According to r2SCAN, the (001) surface of Sr4CaO5 (I4/m) (10.1 Å film) has an EA of 0.8 eV.